First-principles data

[GGA-PBEsol] NiAs-type AlP [P63/mmc], O substituting for P, 1 in 24 (remark: doubtful: two programs disagree under PBEsol): substitutional energy = -3.0 eV
[DFT-LDA] ClSbSe [R3̄m], Ge(Sb) defect, site fraction 1/8 (remark: doubtful: it includes the strain energy of another functional's geometry): substitutional energy = 0.5 eV